Simulation summary

HSE06 predicts that a substitutional Hf impurity at the Cu site in triclinic CuWO4 (substituted fraction x = 1/4) (remark: not the ground state) has a calculated width of the largest electronic gap close to EF of 0.915 eV, a calculated energy of the lowest unoccupied state relative to the highest occupied state of 0.894 eV, a total spin moment per cell of 1 μB and a largest local magnetic moment (spin contribution) of 0.807 μB. Measurements on undoped CuWO4 (P-1) find a band gap of 2.3 eV. HSE06 predicts that a neutral Fe-site vacancy in langasite-type Ba3Fe3Si2TaO14 (46-atom supercell, elemental reference states) (remark: not the ground state; doubtful: two programs disagree under PBEsol) has an E_form of 9.01 eV. r2SCAN+SOC predicts that a substitutional Hf impurity at the Ta site in TiTa2W3 (space group No. 123) (substituted fraction x = 1/8) has a ΔE_sub of 0.76 eV. TM predicts that Sc4Ni6SiGe (space group No. 164) (remark: doubtful: it includes the strain energy of another functional's geometry) has a formation enthalpy of -0.72 eV/atom. LDA predicts that In4AlP5 (space group No. 119) has a bulk modulus B0 of 73 GPa. LDA predicts that a (100)-oriented film of FeIr2Rh (thickness ≈ 8 Å, indexed as {110} in the underlying tetragonal cell, Ru substituted for the outermost Fe) has an E_vac − EF of 5.36 eV. PBEsol gives OsRuP4 (space group No. 10) a bulk modulus B0 of 217 GPa. r²SCAN gives Mg5Rh6Sn (space group No. 65) a formation enthalpy of -0.57 eV/atom. LDA predicts that Al substituting for Ge in SnGeO3 (space group P21/c) (1 in 8) (remark: doubtful: the moment doesn't fit the electron count, so bands are partly filled on this k-mesh) has a total spin moment per cell of 0.635 μB and a largest local magnetic moment (spin contribution) of 0.114 μB. LDA predicts that the (010) surface of Rb2Pd3S4 (space group Fddd) (5.4 Å film) has an ionisation energy of 3.67 eV. HSE06 gives Mg6STe3Se2 (space group No. 12) a volumetric mass density of 4.376 g/cm³, an avg. NN distance rNN of 2.710 Å, a lattice parameter along the a axis of 6.955 Å, a b lattice parameter of 12.04 Å, a length of lattice vector c of 6.887 Å and a lattice parameter β (conventional cell) of 109.0 °. PET-OMat-S (machine-learned potential) predicts that Mn3Fe4Pd3Ni4 (space group No. 99) has a formation enthalpy of -0.05 eV/atom. HSE06 predicts that a substitutional vanadium impurity at the Nb site in TaNb2Mo3 (space group No. 123) (substituted fraction x = 1/8) (remark: doubtful: it includes the strain energy of another functional's geometry) has a ΔE_sub of 0.27 eV. PBEsol predicts that FrAgSnCl4F2 (space group No. 5) has a mean electronic dielectric constant ε∞ of 2.708 and an isotropically averaged refractive index n(λ → ∞) of 1.646. rVV10 gives InSb2Se (space group R3m) a lowest ω_opt(Γ) (< 0 if imaginary) of 43.13 cm⁻¹. HSE06 gives a substitutional Br impurity at the P site in chalcopyrite CdGeP2 (space group No. 122) (substituted fraction x = 1/16) a lattice parameter along the a axis of 5.766 Å, a length of lattice vector c of 11.09 Å, a doped-site bond distance d_avg, averaged over the 4 nearest neighbours of 2.815 Å and a lattice volume change on a per-atom basis of 2.316 %.